First-principles data

monoclinic La5Pt2O12 [C2/m, no. 12] was studied in r2SCAN, where its mean phonon frequency (La) equals 136 cm-1, its mean phonon frequency (Pt) equals 198 cm-1 and its mean phonon frequency (O) equals 391 cm-1.
Within r2SCAN, Sc2AsTe [P63/mmc] is found to have a mean phonon frequency (Sc) of 195 cm-1, a mean phonon frequency (As) of 173 cm-1 and a mean phonon frequency (Te) of 116 cm-1.
tetragonal Cr3SnN [P-4m2, no. 115] was studied in r2SCAN, where its mean phonon frequency (Cr) equals 188 cm-1, its mean phonon frequency (Sn) equals 123 cm-1 and its mean phonon frequency (N) equals 489 cm-1.
Nd2RhSi3 [P6/mmm] was studied in r2SCAN, where its mean phonon frequency (Nd) equals 106 cm-1, its mean phonon frequency (Rh) equals 140 cm-1 and its mean phonon frequency (Si) equals 287 cm-1.
Within r2SCAN+U, GdCrTeO6 [P-31c] is found to have a mean phonon frequency (Gd) of 121 cm-1, a mean phonon frequency (Cr) of 330 cm-1, a mean phonon frequency (Te) of 261 cm-1 and a mean phonon frequency (O) of 466 cm-1.
Within r2SCAN+rVV10, CuHg2GaSe4 [I-42m] is found to have a mean phonon frequency of 128 cm-1, a Debye temperature of the mean phonon frequency of 245 K, a widest phonon gap of 14 cm-1, a zero point energy of 23.8 meV/atom and an isochoric specific heat at 298 K of 0.225 J/(g K).
orthorhombic CaZn2Ti2O7 [Imm2, no. 44] was studied in r2SCAN, where its mean phonon frequency (Ca) equals 200 cm-1, its mean phonon frequency (Zn) equals 174 cm-1, its mean phonon frequency (Ti) equals 352 cm-1 and its mean phonon frequency (O) equals 430 cm-1.
Within r2SCAN, monoclinic MgSn(AsO4)2 [C2/m, no. 12] is found to have a mean phonon frequency (Mg) of 291 cm-1, a mean phonon frequency (Sn) of 204 cm-1, a mean phonon frequency (As) of 334 cm-1 and a mean phonon frequency (O) of 483 cm-1.
MnFe3Te4 [Cm] was studied in r2SCAN, where its mean phonon frequency equals 134 cm-1, its Debye temperature of the mean phonon frequency equals 257 K, its widest phonon gap equals 30 cm-1, its zero point energy equals 24.9 meV/atom and its isochoric specific heat at 298 K equals 0.261 J/(g K).
monoclinic FeSeS [P21/c, no. 14] was studied in r2SCAN, where its mean phonon frequency (Fe) equals 274 cm-1, its mean phonon frequency (Se) equals 205 cm-1 and its mean phonon frequency (S) equals 326 cm-1.
Within r2SCAN, hexagonal TiCuSn [P63mc, no. 186] is found to have a mean phonon frequency (Ti) of 193 cm-1, a mean phonon frequency (Cu) of 148 cm-1 and a mean phonon frequency (Sn) of 139 cm-1.
Within r2SCAN+U+rVV10, trigonal NiHfCl6 [P-31c, no. 163] is found to have a mean phonon frequency (Ni) of 162 cm-1, a mean phonon frequency (Hf) of 118 cm-1 and a mean phonon frequency (Cl) of 193 cm-1.
orthorhombic C6H8MnO4S2 [P21212, no. 18] was studied in r2SCAN+rVV10, where its mean phonon frequency (Mn) equals 184 cm-1, its mean phonon frequency (H) equals 1666 cm-1, its mean phonon frequency (C) equals 830 cm-1, its mean phonon frequency (O) equals 493 cm-1 and its mean phonon frequency (S) equals 306 cm-1.
monoclinic CrVS3 [P21/m, no. 11] was studied in r2SCAN, where its mean phonon frequency (Cr) equals 230 cm-1, its mean phonon frequency (V) equals 219 cm-1 and its mean phonon frequency (S) equals 269 cm-1.
Within r2SCAN, monoclinic ZnP3O9 [Cc, no. 9] is found to have a mean phonon frequency of 491 cm-1, a Debye temperature of the mean phonon frequency of 943 K, a widest phonon gap of 169 cm-1, a zero point energy of 91.4 meV/atom and an isochoric specific heat at 298 K of 0.701 J/(g K).
monoclinic In2ZrS3 [P21/m, no. 11] was studied in r2SCAN+rVV10, where its mean phonon frequency equals 156 cm-1, its Debye temperature of the mean phonon frequency equals 300 K, its widest phonon gap equals 0 cm-1, its zero point energy equals 29.1 meV/atom and its isochoric specific heat at 298 K equals 0.337 J/(g K).
BaAgAs [P63/mmc] was studied in r2SCAN+rVV10, where its mean phonon frequency (Ba) equals 85 cm-1, its mean phonon frequency (Ag) equals 93 cm-1 and its mean phonon frequency (As) equals 133 cm-1.
SrZnOS [Cmc21] was studied in r2SCAN, where its mean phonon frequency (Sr) equals 129 cm-1, its mean phonon frequency (Zn) equals 164 cm-1, its mean phonon frequency (O) equals 401 cm-1 and its mean phonon frequency (S) equals 224 cm-1.
cubic Pd3Cu [Pm-3m, no. 221] was studied in r2SCAN, where its mean phonon frequency (Pd) equals 148 cm-1 and its mean phonon frequency (Cu) equals 153 cm-1.
Within r2SCAN, ScNb3(PO4)6 [R3] is found to have a mean phonon frequency (Sc) of 293 cm-1, a mean phonon frequency (Nb) of 270 cm-1, a mean phonon frequency (P) of 647 cm-1 and a mean phonon frequency (O) of 507 cm-1.
Within r2SCAN, orthorhombic BeSnN2 [Pna21, no. 33] is found to have a mean phonon frequency (Be) of 574 cm-1, a mean phonon frequency (Sn) of 194 cm-1 and a mean phonon frequency (N) of 563 cm-1.
Within r2SCAN+rVV10, tetragonal Mg4Te3Se [P-4m2, no. 115] is found to have a mean phonon frequency (Mg) of 232 cm-1, a mean phonon frequency (Te) of 95 cm-1 and a mean phonon frequency (Se) of 127 cm-1.
scheelite CaWO4 was studied in r2SCAN, where its mean phonon frequency (Ca) equals 204 cm-1, its mean phonon frequency (W) equals 192 cm-1 and its mean phonon frequency (O) equals 464 cm-1.
monoclinic AgBiSnS3 [P21/m, no. 11] was studied in r2SCAN+rVV10, where its mean phonon frequency (Ag) equals 77 cm-1, its mean phonon frequency (Bi) equals 75 cm-1, its mean phonon frequency (Sn) equals 69 cm-1 and its mean phonon frequency (S) equals 189 cm-1.
Cd2OSe [I-42d] was studied in r2SCAN, where its mean phonon frequency (Cd) equals 107 cm-1, its mean phonon frequency (O) equals 382 cm-1 and its mean phonon frequency (Se) equals 145 cm-1.
Within r2SCAN, NiAs-type CoSe [P63/mmc] is found to have a mean phonon frequency (Co) of 158 cm-1 and a mean phonon frequency (Se) of 144 cm-1.
Within r2SCAN+rVV10, orthorhombic Ba2YGaTe5 [Cmc21, no. 36] is found to have a mean phonon frequency (Ba) of 81 cm-1, a mean phonon frequency (Y) of 129 cm-1, a mean phonon frequency (Ga) of 148 cm-1 and a mean phonon frequency (Te) of 94 cm-1.
Within r2SCAN+U, CaZnFe(AsO4)2(O2) [P-1] is found to have a mean phonon frequency (Ca) of 168 cm-1, a mean phonon frequency (Zn) of 168 cm-1, a mean phonon frequency (Fe) of 238 cm-1, a mean phonon frequency (As) of 324 cm-1 and a mean phonon frequency (O) of 455 cm-1.
Within r2SCAN+rVV10, InGa2As3 [Cc] is found to have a mean phonon frequency (In) of 126 cm-1, a mean phonon frequency (Ga) of 173 cm-1 and a mean phonon frequency (As) of 183 cm-1.
rhombohedral CsBe2(BO3)F2 [R32, no. 155] was studied in r2SCAN, where its mean phonon frequency (Cs) equals 62 cm-1, its mean phonon frequency (Be) equals 697 cm-1, its mean phonon frequency (B) equals 935 cm-1, its mean phonon frequency (O) equals 569 cm-1 and its mean phonon frequency (F) equals 272 cm-1.
Within r2SCAN, M'-type ErTaO4 is found to have a mean phonon frequency (Er) of 137 cm-1, a mean phonon frequency (Ta) of 188 cm-1 and a mean phonon frequency (O) of 465 cm-1.
hexagonal SrO [P63/mmc, no. 194] was studied in r2SCAN, where its mean phonon frequency (Sr) equals 147 cm-1 and its mean phonon frequency (O) equals 303 cm-1.